1. Ni$_2$Nb [Cmcm], +1.6% biaxial strain in the (001) plane: MN12-SX computed energy band gap 0.00 eV
2. ZrBi$_2$CaO$_6$ [R$\bar{3}$]: DFT-r2SCAN computed energy band gap 3.07 eV
3. NbAg$_3$S$_3$Se [R3m]: r2SCANh+SOC computed energy band gap 2.39 eV
4. SnGeSeTe [P2$_1$/m], +2% uniaxial strain along [010]: optB88-vdW computed energy band gap 0.55 eV
5. Mg2AgAlS4 [I-42m]: evGW0@r2SCAN computed energy band gap 4.07 eV
6. CuBa$_2$LiSb$_2$ [P$\bar{6}$m2]: DFT-HSE06 computed energy band gap 0.85 eV
7. Zn$_2$SeTe [R3m]: HISS computed energy band gap 1.87 eV; vs experiment: ZnSe0.5Te0.5 (alloy, F-43m): band gap = 2.3 eV
8. SnCsP [R3m]: DD-RSH-CAM computed energy band gap 1.06 eV
9. Fr2MnI6 [Fm-3m]: DFT-PBEsol computed energy band gap 0.00 eV
10. GdOF [P4/nmm]: TASK computed energy band gap 3.56 eV
11. AgLuFr$_2$Br$_6$ [Fm$\bar{3}$m]: DFT-HSE06 computed energy band gap 4.28 eV
12. IrTaTi$_2$ [P4$_2$/mmc]: DFT (LDA) computed energy band gap 0.00 eV